DFT results

Ag1 As4 Ga1 Si2(100) [I4̄] / r²SCAN (remark: may be polar) / surface energy σ: 0.77 J/m²
Nb2 O3 Ti1 [P4/mmm] / r2SCAN+U / cell volume per atom: 12.1 A^3/atom